Computed values

With binary-encounter-Bethe (BEB) theory on Hartree-Fock orbitals with an ωB97M-V threshold, we obtain for gaseous Mg(thd)2 (name: bis(2,2,6,6-tetramethyl-3,5-heptanedionato)magnesium) (remark: not checked against measurements) a maximum total EI cross section of 59.4 Å² and an electron energy at the peak of the ionisation cross section of 79 eV.
Calculations on gaseous TaO2Cl (name: chlorodioxotantalum) with binary-encounter-Bethe (BEB) theory on Hartree-Fock orbitals with an ωB97M-V threshold (remark: not checked against measurements; Hartree-Fock's electronic state may differ from DFT's) yield a maximum total EI cross section of 9.56 Å² and an electron energy at the peak of the ionisation cross section of 85 eV.
Calculations on gaseous SnCl(OEt) (name: chloro(ethoxo)tin) with binary-encounter-Bethe (BEB) theory on Hartree-Fock orbitals with an ωB97M-V threshold (remark: not checked against measurements) yield a maximum total EI cross section of 13.7 Å² and an electron energy at the peak of the ionisation cross section of 72 eV.
Calculations on gaseous TaH5 (name: tantalum pentahydride) with binary-encounter-Bethe (BEB) theory on Hartree-Fock orbitals with an ωB97M-V threshold (remark: not checked against measurements; Hartree-Fock's electronic state may differ from DFT's) yield a maximum total EI cross section of 7.42 Å² and an electron energy at the peak of the ionisation cross section of 62 eV.
With binary-encounter-Bethe (BEB) theory on Hartree-Fock orbitals with an ωB97M-V threshold, we obtain for gaseous VOBr2 (name: dibromooxovanadium) (remark: not checked against measurements; its ionization threshold is unsure; Hartree-Fock's electronic state may differ from DFT's) a maximum total EI cross section of 11.6 Å² and an electron energy at the peak of the ionisation cross section of 70 eV.
Calculations on gaseous SiH2(NSi2H6) (name: (disilylamido)dihydridosilicon) with binary-encounter-Bethe (BEB) theory on Hartree-Fock orbitals with an ωB97M-V threshold (remark: not checked against measurements) yield a maximum total EI cross section of 13.8 Å² and an electron energy at the peak of the ionisation cross section of 64 eV.
With binary-encounter-Bethe (BEB) theory on Hartree-Fock orbitals with an ωB97M-V threshold, we obtain for gaseous Ru(CO)4(NH3) (name: amminetetracarbonylruthenium) (remark: not checked against measurements; Hartree-Fock's electronic state may differ from DFT's) a maximum total EI cross section of 18.7 Å² and an electron energy at the peak of the ionisation cross section of 90 eV.
Calculations on gaseous WOS (name: oxosulfidotungsten) with binary-encounter-Bethe (BEB) theory on Hartree-Fock orbitals with an ωB97M-V threshold (remark: not checked against measurements; Hartree-Fock's electronic state may differ from DFT's; a ground state's spin is unsure; spin-contaminated) yield a maximum total EI cross section of 10.0 Å² and an electron energy at the peak of the ionisation cross section of 68 eV.
With binary-encounter-Bethe (BEB) theory on Hartree-Fock orbitals with an ωB97M-V threshold, we obtain for gaseous RuHF2 (name: difluorohydridoruthenium) (remark: not checked against measurements; Hartree-Fock's electronic state may differ from DFT's) a maximum total EI cross section of 6.53 Å² and an electron energy at the peak of the ionisation cross section of 106 eV.
Calculations on gaseous OsOF3 (name: trifluorooxoosmium) with binary-encounter-Bethe (BEB) theory on Hartree-Fock orbitals with an ωB97M-V threshold (remark: not checked against measurements; Hartree-Fock's electronic state may differ from DFT's) yield a maximum total EI cross section of 7.71 Å² and an electron energy at the peak of the ionisation cross section of 116 eV.
Calculations on gaseous SeOBr2 (name: dibromooxoselenium) with binary-encounter-Bethe (BEB) theory on Hartree-Fock orbitals with an ωB97M-V threshold (remark: not checked against measurements) yield a maximum total EI cross section of 11.9 Å² and an electron energy at the peak of the ionisation cross section of 70 eV.
Calculations on gaseous GaH2(SiMe3) (name: dihydrido(trimethylsilyl)gallium) with binary-encounter-Bethe (BEB) theory on Hartree-Fock orbitals with an ωB97M-V threshold (remark: not checked against measurements) yield a maximum total EI cross section of 16.0 Å² and an electron energy at the peak of the ionisation cross section of 69 eV.
With binary-encounter-Bethe (BEB) theory on Hartree-Fock orbitals with an ωB97M-V threshold, we obtain for gaseous CuI2 (name: copper diiodide) (remark: not checked against measurements; its ionization threshold is unsure; Hartree-Fock's electronic state may differ from DFT's) a maximum total EI cross section of 12.4 Å² and an electron energy at the peak of the ionisation cross section of 64 eV.
Calculations on gaseous AlEt (name: ethylaluminium) with binary-encounter-Bethe (BEB) theory on Hartree-Fock orbitals with an ωB97M-V threshold (remark: not checked against measurements) yield a maximum total EI cross section of 9.78 Å² and an electron energy at the peak of the ionisation cross section of 59 eV.
With binary-encounter-Bethe (BEB) theory on Hartree-Fock orbitals with an ωB97M-V threshold, we obtain for gaseous SnCl2(OEt) (name: dichloro(ethoxo)tin) (remark: not checked against measurements) a maximum total EI cross section of 15.9 Å² and an electron energy at the peak of the ionisation cross section of 74 eV.
With binary-encounter-Bethe (BEB) theory on Hartree-Fock orbitals with an ωB97M-V threshold, we obtain for gaseous BCl3(NMe3) (name: trichloro(trimethylamine)boron) (remark: not checked against measurements) a maximum total EI cross section of 20.9 Å² and an electron energy at the peak of the ionisation cross section of 74 eV.
Calculations on gaseous CFCl2I (name: dichlorofluoroiodomethane) with binary-encounter-Bethe (BEB) theory on Hartree-Fock orbitals with an ωB97M-V threshold (remark: not checked against measurements) yield a maximum total EI cross section of 12.9 Å² and an electron energy at the peak of the ionisation cross section of 72 eV.
Calculations on gaseous AsH(SiH3) (name: hydrido(silyl)arsenic) with binary-encounter-Bethe (BEB) theory on Hartree-Fock orbitals with an ωB97M-V threshold (remark: not checked against measurements) yield a maximum total EI cross section of 9.06 Å² and an electron energy at the peak of the ionisation cross section of 56 eV.
Calculations on gaseous RhF3 (name: rhodium trifluoride) with binary-encounter-Bethe (BEB) theory on Hartree-Fock orbitals with an ωB97M-V threshold (remark: not checked against measurements; Hartree-Fock's electronic state may differ from DFT's) yield a maximum total EI cross section of 6.82 Å² and an electron energy at the peak of the ionisation cross section of 119 eV.
Calculations on gaseous SnClBr (name: bromochlorotin) with binary-encounter-Bethe (BEB) theory on Hartree-Fock orbitals with an ωB97M-V threshold (remark: not checked against measurements) yield a maximum total EI cross section of 11.2 Å² and an electron energy at the peak of the ionisation cross section of 60 eV.
With binary-encounter-Bethe (BEB) theory on Hartree-Fock orbitals with an ωB97M-V threshold, we obtain for gaseous Si(CF3)4 (name: tetrakis(trifluoromethyl)silane) (remark: not checked against measurements; its ionization threshold is unsure) a maximum total EI cross section of 18.0 Å² and an electron energy at the peak of the ionisation cross section of 124 eV.
Calculations on gaseous Cu(O2CH) (name: (formato)copper) with binary-encounter-Bethe (BEB) theory on Hartree-Fock orbitals with an ωB97M-V threshold (remark: not checked against measurements; its ionization threshold is unsure; Hartree-Fock's electronic state may differ from DFT's) yield a maximum total EI cross section of 7.90 Å² and an electron energy at the peak of the ionisation cross section of 110 eV.
Calculations on gaseous Nb(OH)2 (name: dihydroxoniobium) with binary-encounter-Bethe (BEB) theory on Hartree-Fock orbitals with an ωB97M-V threshold (remark: not checked against measurements; Hartree-Fock's electronic state may differ from DFT's) yield a maximum total EI cross section of 8.80 Å² and an electron energy at the peak of the ionisation cross section of 78 eV.
Calculations on gaseous Ru(NH2) (name: amidoruthenium) with binary-encounter-Bethe (BEB) theory on Hartree-Fock orbitals with an ωB97M-V threshold (remark: not checked against measurements; Hartree-Fock's electronic state may differ from DFT's) yield a maximum total EI cross section of 9.76 Å² and an electron energy at the peak of the ionisation cross section of 70 eV.
Calculations on gaseous AlH2(SiH3) (name: dihydrido(silyl)aluminium) with binary-encounter-Bethe (BEB) theory on Hartree-Fock orbitals with an ωB97M-V threshold (remark: not checked against measurements) yield a maximum total EI cross section of 8.79 Å² and an electron energy at the peak of the ionisation cross section of 56 eV.
With binary-encounter-Bethe (BEB) theory on Hartree-Fock orbitals with an ωB97M-V threshold, we obtain for gaseous SnMe2(OH)2 (name: dihydroxodimethyltin) (remark: not checked against measurements) a maximum total EI cross section of 12.6 Å² and an electron energy at the peak of the ionisation cross section of 79 eV.
With binary-encounter-Bethe (BEB) theory on Hartree-Fock orbitals with an ωB97M-V threshold, we obtain for gaseous CH2tBu (name: neopentyl radical) a maximum total EI cross section of 13.3 Å².
With binary-encounter-Bethe (BEB) theory on Hartree-Fock orbitals with an ωB97M-V threshold, we obtain for gaseous Rh(EtCp)(CO)2 (name: dicarbonyl(ethylcyclopentadienyl)rhodium) (remark: not checked against measurements; Hartree-Fock's electronic state may differ from DFT's) a maximum total EI cross section of 25.3 Å² and an electron energy at the peak of the ionisation cross section of 82 eV.
Calculations on gaseous NbO(OMe)2 (name: dimethoxooxoniobium) with binary-encounter-Bethe (BEB) theory on Hartree-Fock orbitals with an ωB97M-V threshold (remark: not checked against measurements; Hartree-Fock's electronic state may differ from DFT's) yield a maximum total EI cross section of 13.9 Å² and an electron energy at the peak of the ionisation cross section of 87 eV.
With binary-encounter-Bethe (BEB) theory on Hartree-Fock orbitals with an ωB97M-V threshold, we obtain for gaseous SiCl2(CO) (name: carbonyldichlorosilicon) (remark: not checked against measurements) a maximum total EI cross section of 11.8 Å² and an electron energy at the peak of the ionisation cross section of 72 eV.
With binary-encounter-Bethe (BEB) theory on Hartree-Fock orbitals with an ωB97M-V threshold, we obtain for gaseous MnBr3 (name: manganese tribromide) (remark: not checked against measurements; its ionization threshold is unsure; Hartree-Fock's electronic state may differ from DFT's) a maximum total EI cross section of 14.1 Å² and an electron energy at the peak of the ionisation cross section of 66 eV.
With binary-encounter-Bethe (BEB) theory on Hartree-Fock orbitals with an ωB97M-V threshold, we obtain for gaseous TaCl4(NHMe) (name: tetrachloro(methylamido)tantalum) (remark: not checked against measurements; Hartree-Fock's electronic state may differ from DFT's) a maximum total EI cross section of 20.4 Å² and an electron energy at the peak of the ionisation cross section of 74 eV.